According to r2SCAN meta-GGA, the cobalt gallium antimonide Co3Ga2Sb2 [Immm] has a mass per unit volume of 8.67 g/cm³, an E_hull (compound itself excluded from the hull) of 259 meV atom⁻¹, an E_coh of 3.47 eV per atom and a DOS(EF) of 0.38 per eV per atom.